Computed values

Compound & System & Theory & Minimum intra-cluster Rh-Rh bond length [Å] & Nearest-neighbor distance to a surface O atom [Å] & Bader net charge on the supported cluster (positive = electron-deficient) [e] & Total Hirshfeld spin moment of the cluster [μB] & Adhesion energy relative to the free cluster frozen in its supported geometry (positive = bound) [eV] \\
\hline
a 2-atom Rh cluster on bare monoclinic ZrO2(-111) & lowest flat-lying form & r2SCAN+rVV10 & 2.60 & 1.98 & 0.05 & 0.0 & 4.72 \\